The (11-2) surface of (C6H10N2)Br2 (P-1) was studied in r2SCAN+rVV10, where its surface energy σ equals 0.26 J/m2.